DFT results

formula; space group; theory; result
CsLiMoBr6; C2, #5; r2SCAN+U+rVV10 shifted to the HSE06 gap; "calculated absorption onset relative to the band gap 0.11 eV; threshold energy for direct absorption of 10 per micrometer 2.47 eV; α at 589 nm (direct transitions only) 2.5 per μm; limiting efficiency of a 0.5-micrometre-thick solar cell based on the direct absorption spectrum 29.3 %"
In2AlAs3; I-4m2, #119; r2SCAN+rVV10; "band-gap shift per unit pressure 93.2 meV/GPa; calculated V(dE_g/dV) -6.12 eV; calculated volume deformation potential of the minimum direct band gap -6.12 eV; bulk modulus of elasticity 65.7 GPa"
Au2Bi; I4/mmm, #139; r²SCAN; "volume-normalised absorption cross-section of a small spherical particle in water over 400–700 nm 10 μm²/μm³; volume-normalised absorption cross-section of a small spherical particle in water over 700–1350 nm 3.1 μm²/μm³"
Na3PdIn2O6; C2/m, #12; r²SCAN; electron band mass 4.60 m_e